Crystal	Symmetry	Case	Functional	Result
HgPt	P4/mmm, No. 123	(110) facet, film thickness 8.4 Å	r2SCAN	DOS near EF (about ±0.2 eV) 0.349 states/eV per atom
In2ZnLaMg	I-4m2, No. 119	-	r²SCAN+SOC	DOS near EF (about ±0.4 eV) 0.322 states/eV per atom